DFT results

We ran PBEsol on vacancy-mediated Ru diffusion on the Co sublattice in fluorite-type cobalt disilicide (path: the lowest for long-range travel) (remark: a rival form or path lies close; not checked against measurements) and found that its migration volume (positive if pressure raises the barrier) is 5.1 Å³, its slope of the migration barrier with tensile biaxial strain in the (001) plane (minimum over orientations) is -237 meV/%, its slope of the migration barrier with tensile biaxial strain in the (001) plane (maximum over orientations) is 91 meV/%, its slope of the migration barrier with tensile strain under uniaxial stress along [100] (minimum over orientations) is -102 meV/% and its slope of the migration barrier with tensile strain under uniaxial stress along [100] (maximum over orientations) is 102 meV/%.

When Ge migration by the vacancy mechanism in Mo (Im-3m) (path: the lowest for long-range travel, on Mo's site, paired with a vacancy of Mo) is calculated with RPBE (remark: the same calculation in PBEsol missed its lab check), the migration volume (positive if pressure raises the barrier) is 0.1 Å³, the slope of the migration barrier with tensile biaxial strain in the (110) plane (minimum over orientations) is -48 meV/%, the slope of the migration barrier with tensile biaxial strain in the (110) plane (maximum over orientations) is 41 meV/%, the slope of the migration barrier with tensile strain under uniaxial stress along [100] (minimum over orientations) is -18 meV/% and the slope of the migration barrier with tensile strain under uniaxial stress along [100] (maximum over orientations) is 8 meV/%.

When Ge<sub>i</sub> migration in 3C-silicon carbide (path: the lowest for long-range travel, charge 0) is calculated with DD-r²SCAN (remark: a rival form or path lies close; not checked against measurements), the migration volume (positive if pressure raises the barrier) is -4.8 Å³, the slope of the migration barrier with tensile biaxial strain in the (001) plane (minimum over orientations) is 73 meV/%, the slope of the migration barrier with tensile biaxial strain in the (001) plane (maximum over orientations) is 137 meV/%, the slope of the migration barrier with tensile strain under uniaxial stress along [110] (minimum over orientations) is -96 meV/% and the slope of the migration barrier with tensile strain under uniaxial stress along [110] (maximum over orientations) is 176 meV/%.

We ran HSE06 on He<sub>i</sub> migration in C (carbon) (Fd-3m) (path: the lowest for long-range travel, charge 0) (remark: the same calculation in r2SCAN missed its lab check) and found that its migration volume (positive if pressure raises the barrier) is 1.0 Å³, its slope of the migration barrier with tensile biaxial strain in the (001) plane is -53 meV/%, its slope of the migration barrier with tensile strain under uniaxial stress along [110] (minimum over orientations) is -108 meV/% and its slope of the migration barrier with tensile strain under uniaxial stress along [110] (maximum over orientations) is 56 meV/%.

We ran r²SCAN on Ti<sub>i</sub> migration in monoclinic zirconia (P2<sub>1</sub>/c) (path: the lowest for long-range travel along one line, charge +4) (remark: a rival form or path lies close; not checked against measurements) and found that its migration volume (positive if pressure raises the barrier) is 5.3 Å³, its slope of the migration barrier with tensile biaxial strain in the (001) plane is -7 meV/% and its slope of the migration barrier with tensile strain under uniaxial stress along [100] is 30 meV/%.

We ran r²SCAN on Ag migration by the vacancy mechanism in Rh (Fm-3m) (path: the lowest for long-range travel, on Rh's site, paired with a vacancy of Rh) (remark: the same calculation in PBEsol missed its lab check) and found that its migration volume (positive if pressure raises the barrier) is 2.9 Å³, its slope of the migration barrier with tensile biaxial strain in the (111) plane (minimum over orientations) is -95 meV/%, its slope of the migration barrier with tensile biaxial strain in the (111) plane (maximum over orientations) is -54 meV/%, its slope of the migration barrier with tensile strain under uniaxial stress along [100] (minimum over orientations) is -131 meV/% and its slope of the migration barrier with tensile strain under uniaxial stress along [100] (maximum over orientations) is 48 meV/%.

We ran r²SCAN on Br migration by the interstitial mechanism in InGaZnO4 (P2/m) (with its cations ordered, path: the lowest for long-range travel along one line, charge +1) (remark: a rival form or path lies close; not checked against measurements) and found that its migration volume (positive if pressure raises the barrier) is -2.3 Å³, its slope of the migration barrier with tensile biaxial strain in the (001) plane is 203 meV/% and its slope of the migration barrier with tensile strain under uniaxial stress along [100] is 167 meV/%.

When vacancy-mediated Zr diffusion on the Pt sublattice in face-centered cubic platinum (path: the lowest for long-range travel) is calculated with PBEsol (remark: a rival form or path lies close; this method missed its lab check), the migration volume (positive if pressure raises the barrier) is 2.1 Å³, the slope of the migration barrier with tensile biaxial strain in the (111) plane (minimum over orientations) is -57 meV/%, the slope of the migration barrier with tensile biaxial strain in the (111) plane (maximum over orientations) is -2 meV/%, the slope of the migration barrier with tensile strain under uniaxial stress along [100] (minimum over orientations) is -98 meV/% and the slope of the migration barrier with tensile strain under uniaxial stress along [100] (maximum over orientations) is 39 meV/%.

When Sn migration by the interstitial mechanism in diamond cubic Si (Fd-3m) (path: the lowest for long-range travel, charge +2) is calculated with r²SCAN (remark: this method missed its lab check), the migration volume (positive if pressure raises the barrier) is -1.7 Å³, the slope of the migration barrier with tensile biaxial strain in the (001) plane is 13 meV/%, the slope of the migration barrier with tensile strain under uniaxial stress along [110] (minimum over orientations) is -32 meV/% and the slope of the migration barrier with tensile strain under uniaxial stress along [110] (maximum over orientations) is 45 meV/%.

When vacancy-mediated O diffusion on the N sublattice in w-aluminum nitride (path: the lowest for long-range travel within one plane, charge +2) is calculated with r²SCAN (remark: the pair may not be bound; a rival form or path lies close; a doubtful electronic state; not checked against measurements), the migration volume (positive if pressure raises the barrier) is 2.2 Å³, the slope of the migration barrier with tensile biaxial strain in the (001) plane is -59 meV/%, the slope of the migration barrier with tensile strain under uniaxial stress along [100] (minimum over orientations) is -80 meV/% and the slope of the migration barrier with tensile strain under uniaxial stress along [100] (maximum over orientations) is 76 meV/%.

We ran HSE06 on Cl migration by the interstitial mechanism in diamond-cubic Ge (Fd-3m) (path: the lowest for long-range travel, charge +1) (remark: a rival form or path lies close; the same calculation in r2SCAN missed its lab check) and found that its migration volume (positive if pressure raises the barrier) is 3.3 Å³, its slope of the migration barrier with tensile biaxial strain in the (001) plane (minimum over orientations) is -41 meV/%, its slope of the migration barrier with tensile biaxial strain in the (001) plane (maximum over orientations) is 24 meV/%, its slope of the migration barrier with tensile strain under uniaxial stress along [110] (minimum over orientations) is -61 meV/% and its slope of the migration barrier with tensile strain under uniaxial stress along [110] (maximum over orientations) is 37 meV/%.

When Si<sub>i</sub> migration in α-alumina (R-3c) (path: the lowest for long-range travel, charge +4) is calculated with r²SCAN (remark: depends on the cell's size; a rival form or path lies close; not checked against measurements), the migration volume (positive if pressure raises the barrier) is 5.9 Å³, the slope of the migration barrier with tensile biaxial strain in the (001) plane is -58 meV/%, the slope of the migration barrier with tensile strain under uniaxial stress along [100] (minimum over orientations) is -87 meV/% and the slope of the migration barrier with tensile strain under uniaxial stress along [100] (maximum over orientations) is 21 meV/%.

When H<sub>i</sub> migration in ordered Hf<sub>0.5</sub>Zr<sub>0.5</sub>O<sub>2</sub> (Pc) (an ordered alloy, path: the lowest for long-range travel along one line, charge -1) is calculated with r²SCAN (remark: a rival form or path lies close; not checked against measurements), the migration volume (positive if pressure raises the barrier) is -1.9 Å³, the slope of the migration barrier with tensile biaxial strain in the (001) plane is 116 meV/% and the slope of the migration barrier with tensile strain under uniaxial stress along [100] is -13 meV/%.

We ran PBEsol on He<sub>i</sub> migration in Al (aluminum) (Fm-3m) (path: the lowest for long-range travel) (remark: a rival form or path lies close; this method missed its lab check) and found that its migration volume (positive if pressure raises the barrier) is 2.5 Å³, its slope of the migration barrier with tensile biaxial strain in the (111) plane (minimum over orientations) is -65 meV/%, its slope of the migration barrier with tensile biaxial strain in the (111) plane (maximum over orientations) is 2 meV/% and its slope of the migration barrier with tensile strain under uniaxial stress along [100] is -4 meV/%.

When H<sub>i</sub> migration in polar orthorhombic hafnium oxide (Pca2<sub>1</sub>) (path: the lowest for long-range travel along one line, charge +1) is calculated with HSE06 (remark: a rival form or path lies close; not checked against measurements), the migration volume (positive if pressure raises the barrier) is 0.4 Å³, the slope of the migration barrier with tensile biaxial strain in the (001) plane is -44 meV/% and the slope of the migration barrier with tensile strain under uniaxial stress along [100] is -14 meV/%.

When C<sub>i</sub> migration in CuAu-I ordered In<sub>0.5</sub>Ga<sub>0.5</sub>As (an ordered alloy, path: the lowest for long-range travel within one plane, charge +2) is calculated with PBEsol (remark: a rival form or path lies close; not checked against measurements), the migration volume (positive if pressure raises the barrier) is 4.0 Å³, the slope of the migration barrier with tensile biaxial strain in the (001) plane is 23 meV/%, the slope of the migration barrier with tensile strain under uniaxial stress along [100] of the tetragonal cell (minimum over orientations) is -35 meV/% and the slope of the migration barrier with tensile strain under uniaxial stress along [100] of the tetragonal cell (maximum over orientations) is 55 meV/%.